Calculated properties

| formula | space group | case | theory | remark | result | measured |
|---|---|---|---|---|---|---|
| GeBiTe3 | P-31m | - | HSE06+D3(BJ) | - | formation energy per atom -0.17 eV atom⁻¹ | - |
| In7Sn5 | Pmm2 | aluminum replacing tin (Al_Sn) (next to 6 In and 6 Sn), 20% Al-doped | mBEEF | doubtful | electronic DOS in a window of about ±0.4 eV centered on the Fermi energy 0.439 states/eV per atom | - |
| GaAlSe3 | Cc | - | PET-OMat-S (machine-learned potential) | - | compression modulus 27 GPa | - |
| Co2Al5 | P63/mmc | Hg substituting for Al (next to 6 Al and 6 Co), 1 in 20 | r2SCAN | - | unit-cell parameter a 7.681 Å; c-axis lattice parameter 7.566 Å; mean dopant–neighbour distance over the 12 closest atoms 2.650 Å; per-atom volume change ΔV/V_0 2.440 % | - |
| Ba3IrO6 | C2/m | - | sX-LDA | - | calculated bandgap 1.36 eV | - |
| CsCaSbCl6 | P312 | (11-20) surface, 10.5 Å thick film | HSE06 | - | calculated bandgap 4.15 eV | - |
| Pb5S2I6 | C2/m | freestanding sheet, 2-layer-thick film | HSE06 | - | calculated bandgap 2.55 eV | bulk Pb5S2I6 (C2/m): optical gap 2.0 eV (approximate value, reflection spectra) |
| GaAlPSb | Cm | (010) surface, 4.1 Å thick film | r2SCAN | - | ionisation energy 5.60 eV | - |
| MgCu6Zn6 | P6/mmm | (10-11) surface, 11.4 Å thick film | PET-MAD-S 1.6 (machine-learned potential) | - | specific surface energy 1.41 J m⁻² | - |
| MgMo4Ir5 | P4/mmm | (110) surface, 7.8 Å thick film | r2SCAN+rVV10 | - | calculated bandgap 0.00 eV | - |
| CuBiS2 | Fdd2 | (010) surface, 9.7 Å thick film | HSE06 | - | average distance from each atom to its closest neighbor 2.341 Å; film thickness (nucleus to nucleus) 8.692 Å; shortest interatomic contact 2.244 Å | - |
| IrCoNiAl3 | Amm2 | - | v2-sregTM | - | magnetic moment per atom 0.18 μB/atom | - |